DFT results

compound, theory, remark, "log10 k_b (s⁻¹ per site, unit coverages) at 300 °C"
bond scission of adsorbed MoI3 that gives MoI2* and I* on molybdenum (321), harmonic transition-state theory on r²SCAN+rVV10//rev-vdW-DF2, the same calculation in rev-vdW-DF2 missed its lab check on barriers, 9.3